monoclinic ordered Ge0.375Si0.625 (space group Pm, No. 6) by r2SCAN → volume 21.0 A^3/atom